Computed values

Compound & Space group & Functional & net spin moment [Bohr magnetons per atom] \\
\hline
Ba₃ScBi₃ & C2/m & r2SCANh & 0.00 \\